Compound & Space group & Functional & Bulk modulus B [GPa] \\
\hline
Sb2S2BrI & Pmn21 & PET-OMat-S+D3(BJ) (machine-learned potential) & 22 \\
rhombohedral Ti$_{3}$AlO$_{6}$ & R3, No. 146 & MACE-MPA-0 (machine-learned potential) & 207 \\
monoclinic Hg$_{2}$ZnTe$_{2}$S & Cm, No. 8 & r²SCAN & 48 \\
monoclinic Zn$_{2}$Al$_{3}$ & C2/m, No. 12 & SevenNet-0 (machine-learned potential) & 60 \\